Computed values

| Compound | System | Theory | Remark | Transition-state energy relative to the gas-phase reactant [eV] |
|---|---|---|---|---|
| reaction Ru(CH2CHCHCH2)(PhEt)* → Ru(cyclo[C(CH2CH2)CHCHCHCHCH])(CH2CHCHCH2)* + H* on Ru(10-15) precovered with 1.2 PhEt per nm² | 1.69 nm² cell, PhEt: ethylbenzene | RPBE//rev-vdW-DF2 | the barrier may be too high, as the path starts above the reactants' lowest state | 0.00 |
| scission of surface-bound Al(CH$_{3}$)$_{3}$ into surface-bound Al(CH$_{3}$)$_{2}$ and CH$_{3}$ on Mo(110) predosed with I to 5.3 atoms/nm² | slab area 1.12 × 10⁻¹⁴ cm² per cell | RPBE//rev-vdW-DF2 | getting through the layer probably has a higher barrier; DFT didn't follow the whole path | 1.46 |